First-principles data

4H-ZnS, started as P63mc
functional: PET-OMAD-S (machine-learned potential)
energy difference ΔE with respect to the zincblende phase: 1.04 meV per atom

wurtzite CdSe
functional: WC
remark: doubtful: it includes the strain energy of another functional's geometry
energy difference ΔE with respect to the zincblende phase: 0.90 meV per atom

SiC (P3m1, #156)
functional: GFN1-xTB (tight binding)
energy difference ΔE with respect to the zincblende phase: 16.78 meV per atom

rock-salt CdS (Fm-3m, #225)
functional: PET-MAD-S 1.6 (machine-learned potential)
energy difference ΔE with respect to the zincblende phase: 72.64 meV per atom

wurtzite BP
functional: PBE
remark: doubtful: it includes the strain energy of another functional's geometry
energy difference ΔE with respect to the zincblende phase: 12.77 meV per atom